| crystal | theory | remark | electron barrier [eV] | hole barrier [eV] | experimental value |
|---|---|---|---|---|---|
| film of face-centered cubic Ag(111) on tetragonal Ca<sub>2</sub>ZnN<sub>2</sub>(110), lattice match 2 | r2SCAN+rVV10 with HSE06 band edges | this method failed a lab check: a barrier's change between two metals on one substrate | 0.378 | 1.22 | - |
| film of tetragonal SrGa<sub>4</sub>(112) on rhombohedral NaScO<sub>2</sub>(10-14) | r2SCAN+rVV10 with HSE06 band edges | this method failed a lab check: a barrier's change between two metals on one substrate | 1.85 | 3.93 | - |
| monolayer arsenene on TiSe2 | r2SCAN+rVV10 with HSE06 band edges | this method failed a lab check: a barrier's change between two contacts, against spectra | 1.67 | 0.432 | - |
| film of orthorhombic ScGe(111) on monoclinic In<sub>2</sub>Ge<sub>2</sub>O<sub>7</sub>(111) | r2SCAN+rVV10 with HSE06 band edges | this method failed a lab check: a barrier's change between two metals on one substrate | 0.172 | 3.71 | - |
| InGaP<sub>2</sub>(001) covered by Zr<sub>5</sub>Si<sub>3</sub> | r2SCAN with HSE06 band edges | this method failed a lab check: a barrier's change between two contacts on one III–V crystal; this method failed a lab check: a barrier's change between two nitrides or other such compounds on Si or Ge | 0.791 | 0.942 | - |
| film of cubic Ir(100) on orthorhombic CaTiO<sub>3</sub>(010) | r2SCAN+rVV10 with HSE06 band edges | this method failed a lab check: a barrier's change between two metals on one substrate | 0.790 | 3.14 | - |
| Cd<sub>2</sub>SeTe(110) covered by NiSi<sub>2</sub> | r2SCAN with HSE06 band edges | this method failed a lab check: a barrier's change between two contacts on one III–V crystal; this method failed a lab check: a barrier's change between two nitrides or other such compounds on Si or Ge | 0.0742 | 1.02 | - |
| 1L ZrS<sub>3</sub>/Al(100) interface | r2SCAN+rVV10 with HSE06 band edges | this method failed a lab check: a barrier's change between two contacts, against spectra | 0.123 | 1.90 | - |
| film of cubic ZrC(100) on sillenite-type Bi<sub>12</sub>GeO<sub>20</sub>(100) | r2SCAN+rVV10 with HSE06 band edges | this method failed a lab check: a barrier's change between two metals on one substrate | 1.03 | 2.34 | - |
| film of α-Ta(100) on scheelite HfGeO<sub>4</sub>(001) | r2SCAN+rVV10 with HSE06 band edges | this method failed a lab check: a barrier's change between two metals on one substrate | 0.882 | 5.36 | - |
| film of cubic Ir<sub>3</sub>Ge<sub>7</sub>(110) on tetragonal InGaAs<sub>2</sub>(100) [zincblende (110)] | r2SCAN+rVV10 with HSE06 band edges | this method failed a lab check: a barrier's change between two metals on one substrate | 0.404 | 0.155 | - |
| 1L BiOBr/Cu(110) interface | r2SCAN+rVV10 with HSE06 band edges | this method failed a lab check: a barrier's change between two contacts, against spectra | -0.584 | 3.69 | - |
| Si(110) covered by Sn | r2SCAN with HSE06 band edges | - | 0.641 | 0.478 | Sn on Si: Schottky barrier for electrons 0.58 eV (100 to 200 K, n-type, polycrystalline contact, (111) and (100) faces, C-V) |
| film of B2 NdCd(110) on cubic Cu<sub>3</sub>VS<sub>4</sub>(110) | r2SCAN+rVV10 with HSE06 band edges | this method failed a lab check: a barrier's change between two metals on one substrate; 4f levels left out | 0.447 | 1.55 | - |
| Im-3m V(100) on F-43m ZnTe(100), fit 2 | r2SCAN+rVV10 with HSE06 band edges | this method failed a lab check: a barrier's change between two metals on one substrate | 0.459 | 1.57 | - |
| film of cubic Laves phase NdPt<sub>2</sub>(111) on rhombohedral Ba<sub>3</sub>Nb<sub>2</sub>O<sub>8</sub>(0001) | r2SCAN+rVV10 with HSE06 band edges | this method failed a lab check: a barrier's change between two metals on one substrate; 4f levels left out | 1.39 | 4.80 | - |